r²SCAN run on Sc₂ZrNi₉ (P6₃/mmc) finished: magnetic moment = 0.08 μB/atom
r²SCAN run on Ti₄PSe₅ (C2/m) finished: absorption of a small sphere in water (400 to 700 nm) = 18 μm²/μm³, absorption of a small sphere in water (700 to 1350 nm) = 6.9 μm²/μm³